r2SCAN+U, with a core hole and no reference gives Cu7Mn11O24 (space group P1) (element: Cu) a r2SCAN+U final-state (core-hole) 2p3/2 binding energy averaged over Cu sites of 933.68 eV.